Simulation summary

[HSE06 on r²SCAN geometries] amorphous InGaZnO4, Ga atom (bonded to 4 O at 1.81 to 1.91 Å), defect-free, quenched sample 1 (remark: such values missed their lab check; a learned potential made the glass): quadrupole coupling C_Q of ⁷¹Ga = 13.5 MHz